Calculated properties

* otherwise clean Si(001)-(2×1) with one subsurface Sb atom directly below the reaction site, reaction H* + H* → H2(g) (recombinative desorption) at the two atoms of one dimer (Si-H and Si-H), cell cross-section 2.36 nm² parallel to the surface: r2SCAN+rVV10 zero-point correction to the activation barrier -0.10 eV, zero-point correction to the reaction energy (to the separated products) -0.16 eV
* Ge(100)-(2×1), with one H on each dimer atom, etch step (*Ge)2GeF2 + HF(g) + H2O(g) → (*Ge)GeF3 + *GeH + H2O(g) (HF breaking the Ge-Ge back bond, with H2O as the proton's relay; once the site has reacted with 1 HF), 1.28 nm² cell: r2SCAN+rVV10 zero-point correction to the activation barrier (from the adsorbed state) -0.08 eV, zero-point correction to the transition-state energy (relative to the separated reactants) 0.10 eV, zero-point correction to the co-adsorption energy of both molecules before reaction 0.17 eV, zero-point correction to the reaction energy (from the separated reactants to the separated products) 0.01 eV
* clean GaAs(110), reaction Be (adatom) + Ga (top layer) → Be (top layer) + Ga (adatom) (an adatom's exchange into the top layer), 1.35 nm² cell: r2SCAN+rVV10 zero-point correction to the activation barrier -0.01 eV, zero-point correction to the reaction energy 0.00 eV
* α-cristobalite SiO2(101) with 4.9 Si-H per nm², etch step (*O)3SiH + HF(g) + HF(g) → (*O)2SiHF + *OH + HF(g) (HF breaking the Si-O back bond, with a second HF as the proton's relay), 1.63 nm² cell: r2SCAN+rVV10 zero-point correction to the activation barrier (from the adsorbed state) -0.07 eV, zero-point correction to the transition-state energy (relative to the separated reactants) 0.09 eV, zero-point correction to the co-adsorption energy of both molecules before reaction 0.15 eV, zero-point correction to the reaction energy (from the separated reactants to the separated products) 0.10 eV
* hydroxyl-terminated α-Al2O3(0001), 15.3 bridging OH per nm², reaction O-H* + AlEt3 → O-AlEt2* + C2H6 (first ligand exchange), cell cross-section 1.37 nm² parallel to the surface: r2SCAN+rVV10 zero-point correction to the activation barrier (from the adsorbed state) -0.10 eV, zero-point correction to the transition-state energy (relative to the separated reactants) -0.09 eV, zero-point correction to the adsorption energy before reaction 0.00 eV, zero-point correction to the reaction energy (from the separated reactants to the separated products) 0.03 eV
* Cl-covered Si(001)-2×1, reaction H2(g) + Cl* → H* + HCl(g) (exchange with a surface group; the two bonds swap partners) at a surface Ge atom next to Si, 2.36 nm² cell: r2SCAN+rVV10 (remark: other bonds change too) zero-point correction to the activation barrier (from the adsorbed state) 0.05 eV, zero-point correction to the transition-state energy (relative to the separated reactants) 0.09 eV, zero-point correction to the reaction energy (from the separated reactants to the separated products) 0.08 eV
* hydrogen-passivated silicon (001) 2×1 surface having SB steps without rebonded edge atoms, reaction SiHCl(g) + H* → SiH2Cl* (insertion in a surface bond) at a surface Si atom at a step's edge, cell cross-section 4.73 nm² parallel to the surface: r2SCAN+rVV10 zero-point correction to the activation barrier (from the adsorbed state) -0.02 eV, zero-point correction to the transition-state energy (relative to the separated reactants) 0.04 eV, zero-point correction to the adsorption energy before reaction 0.06 eV, zero-point correction to the reaction energy (from the separated reactants to the product) 0.12 eV
* bare Ir(111) surface, reaction Me* → CH2* + H* (ligand's decomposition on a metal; following CH4 → Me* + H), cell cross-section 1.02 nm² parallel to the surface: r2SCAN+rVV10 zero-point correction to the activation barrier -0.11 eV, zero-point correction to the reaction energy -0.14 eV
* bare Nb(110), etch step CH3Cl(g) → CH3 (on 3 Nb) + Cl (on 3 Nb) (CH3Cl breaking its C-Cl bond), 1.23 nm² cell: r2SCAN+rVV10 (remark: a structure isn't fully relaxed) zero-point correction to the activation barrier (from the adsorbed state) -0.07 eV, zero-point correction to the transition-state energy (relative to the separated reactants) -0.05 eV
* Pt(111) with 0.9 O per nm² on its terrace, etch step *PtO + *O → PtO2(g) (the Pt is an adatom, and takes O from the terrace), 1.07 nm² cell: r2SCAN+rVV10 (remark: its electronic state is in doubt) zero-point correction to the activation barrier -0.04 eV, zero-point correction to the reaction energy (to the separated products) -0.03 eV
* β2(2×4) reconstruction of otherwise bare GaAs(001), reaction CH3* + H* → CH4(g) (recombinative desorption) at a threefold atom at the trench's edge and the dimer atom that it bears (Ga-CH3 and As-H), cell cross-section 2.55 nm² parallel to the surface: r2SCAN+rVV10 (remark: the surface rearranged as it relaxed) zero-point correction to the activation barrier -0.09 eV, zero-point correction to the reaction energy (to the separated products) 0.03 eV
* bare Cu(111) surface, reaction MoCl5 → MoCl4* + Cl* (dissociative adsorption), cell cross-section 0.88 nm² parallel to the surface: r2SCAN+rVV10 zero-point correction to the activation barrier (from the adsorbed state) -0.01 eV, zero-point correction to the transition-state energy (relative to the separated reactants) -0.01 eV, zero-point correction to the adsorption energy before reaction 0.00 eV, zero-point correction to the reaction energy (from the separated reactants to the product) 0.00 eV